Calculations on an intermediate of the gas-phase reaction Si(CH3)2(N(CH3)2)2 + Si(NH2)4 → Si(CH3)2(NH2)(N(CH3)2) + Si(NH2)3(N(CH3)2) (singlet, with both the old and the new bonds; second reactant: a molecular model of an amino group; surface modeled: silicon nitride) with ωB97X-D3(BJ) yield an entropy at 298 K and 1 bar relative to the separated reactants of -225.8 J/(mol K) and a total Hirshfeld charge on the first reactant's atoms of 0.07 e.
Calculations on the reactant complex of the gas-phase abstraction Cu(dmap)2 + H → Cu(CH3N(CH3)CHCH(CH3)O)(dmap) + H2 (singlet; dmap: 1-dimethylamino-2-propoxide) with ωB97X-D3(BJ) yield an entropy at 298 K and 1 bar relative to the separated reactants of -108.5 J/(mol K), a Cu-H distance (additional bond between the two reactants) of 1.42 Å, a Cu-H Mayer bond order (additional bond between the two reactants) of 0.78 and a total Hirshfeld charge on the first reactant's atoms of 0.05 e.